When a two-dimensional structure of TiW₂SSe₅ is calculated with PET-OMAD-S (machine-learned potential), the energy of mixing from Ti3SSe5 and W3SSe5 as such sheets is 4.264 meV/atom.
We ran GFN1-xTB (tight binding) on a sheet of Ti2WSSe5 and found that its energy of mixing from Ti3SSe5 and W3SSe5 as such sheets is 63.91 meV/atom.